First-principles data

- InGaZnO4 (amorphous), reaction In-O + H2 → In-H + H-O of one molecule with one In-O bond, for a single typical 2.19 Å bond, target In 6-fold coordinated by O, leaving O 4-fold by In at 108°, 112° and 139° to the bond: transition-state theory on r2SCAN+rVV10 (remark: not checked against measurements; a learned potential made the glass; other bonds change too; reducing the cations instead may be far more favourable; no tunnelling or back reaction) log10 of the frequency factor in s⁻¹ at 25 °C, zero-point term included 14.5, log10 of the frequency factor in s⁻¹ at 400 °C, zero-point term included 13.7, log10 of the frequency factor in s⁻¹ at 900 °C, zero-point term included 13.3
- 4H-SiC, aluminum on the silicon site adjacent to aluminum on the silicon site, 4H polytype, charge 0, spin 1, on the quasi-cubic site of Si and the quasi-cubic site of Si, about Cs symmetry, nucleus: Si with 4 C at 1.86 to 1.90 Å, 3.75 Å from the atom with the most spin: HSE06 hybrid DFT (remark: the ground state is unsure; probably depends on the cell's size; the isotropic part lacks core polarization) ²⁹Si Fermi contact term 9.89 MHz, A_dip(²⁹Si) (A∥ = A_iso + 2A_dip) -0.44 MHz
- amorphous oxide of In and Ga in the atomic ratio 3:1, 12 O atoms (those within 4 Å of the defect) at an O vacancy (charge +2; the missing O was bonded to 3 In and 1 Ga; nearest metals In at 2.1 Å, In at 2.2 Å, In at 2.6 Å, Ga at 2.6 Å and In at 3.6 Å): r2SCAN meta-GGA (remark: not checked against measurements; a learned potential made the glass; without the cell's charged background, about 0.2 eV higher per unit of positive charge) mean O 1s binding energy shift in the initial-state approximation, relative to the same atoms without the defect 0.18 eV
- Ge solute at a Σ17 [001](410) symmetric tilt GB in fcc Cu, most energetically favourable site, 1 impurity atom per 0.79 nm²: r2SCAN meta-GGA distance between the germanium solute and its closest copper neighbor 2.31 angstrom, net Bader charge of the Ge solute -0.04 e, Voronoi volume V_V of solute Ge 12.4 Å³